First-principles data

Task: estimate the DFT-PBE result for Sn substituting for V in tetragonal LaVO4 in I41/amd (1 in 6).
Answer: largest spin moment on one atom 0.106 μB

Task: estimate the DFT (LDA) result for the (10-10) surface of delafossite CuInO2 in R-3m (5.7 Å film).
Answer: work function 5.81 eV

Task: estimate the PET-OMat-S (machine-learned potential) result for the (10$\bar{1}$0) surface plane of trigonal AuCoAs$_{2}$ in P$\bar{3}$m1 (13.3-Å-thick slab).
Answer: surface energy 0.57 J/m²

Q: What does DFT-r2SCAN give for the point defect Se$_{\mathrm{Cl}}$ in orthorhombic SrBiO$_{2}$Cl in Cmcm (doped with 16.7% selenium)?
A: The net spin moment of the cell is 1 μB and the largest spin moment on one atom is 0.519 μB.